Simulation summary

Crystal  Symmetry  System  Functional  Remark  Result
KMgSb  #129  -4.5% (001) biaxial strain  GW (G0W0@PBE)  -  theoretical band gap 2.26 eV
PdAuCu2Sn2  Cmcm  -  DFT (PBE)  -  E − E(I4mm ordering) 3.684 meV atom⁻¹
Li₂Ca₂Mg₂O₅  #164  keeping the Li₂Sr₂Mg₂O₅ lattice  DFT (PBE)  -  theoretical band gap 3.58 eV
IrCoNi₂Al₄  #47  -  PET-OMat-S (machine-learned potential)  without LO-TO splitting  maximum zone-center phonon frequency (no LO-TO splitting) 420 1/cm
In₂O  #224  -  MACE-MPA-0 (machine-learned potential)  -  mean atomic volume 22.2 Å³/atom
Cu₂Al₂SbPCl₂  #5  +1.6% biaxial strain in (100), no Poisson relaxation  hybrid DFT (HSE06)  -  theoretical min. direct gap 2.320 eV
Fe2Co6NiSi3  I4/mmm  +2% uniaxial strain along [100]  DFT (PBEsol)  -  mean atomic volume 10.6 Å³/atom
O'3-NaNiO₂  -  -  PET-OMat-S (machine-learned potential)  -  Hill-averaged shear modulus GH 68.75 GPa; aggregate Young's modulus Y (VRH) 167.2 GPa; isotropic Poisson ratio (VRH) 0.216; speed of sound (longitudinal, polycrystalline) 6.416 km/s; S-wave velocity of the polycrystalline material 3.860 km/s; elastic Debye temperature θD 585.5 K